crystal & case & functional & remark & apparent activation barrier, referenced to the gas-phase reactant [eV] \\
\hline
reaction MoCp(CO)2(NO)* → Mo(CO)2(NO)* + (Cp)* on Mo(110) precovered with 6.8 O per nm² & 1.75 nm² cell & RPBE//rev-vdW-DF2 & DFT didn't follow the whole path; the saddle is mainly another motion than the bond's breaking & 1.10 \\
reaction H$_2$O* → OH* + H* on Ru(0001) precovered with 1.3 COD per nm² & 1.59 nm² cell, cod: 1,5-cyclooctadiene & r²SCAN+rVV10//rev-vdW-DF2 & the same calculation in rev-vdW-DF2 missed its lab check on clean surfaces' barriers; any barrier to entering the layer is left out & 0.08 \\
reaction Ir(EtCp)(chd)* → Ir(cyclo[C(CHCH3)CHCHCHCH])(chd)* + H* on Ir(211) precovered with 5.5 H per nm² & 1.82 nm² cell, chd: 1,3-cyclohexadiene & r²SCAN+rVV10//rev-vdW-DF2 & the same calculation in rev-vdW-DF2 missed its lab check on clean surfaces' barriers & -3.59 \\
loss of one H atom from adsorbed CH$_3$CH$_2$OH to the Rh(111) surface, leaving CH$_3$CH$_2$O* and H*, at a CH$_2$CHCH$_2$ precoverage of 3.0 per nm² & 1.01 nm² cell & rev-vdW-DF2 & this method missed its lab check on clean surfaces' barriers; any barrier to entering the layer is left out & 0.06 \\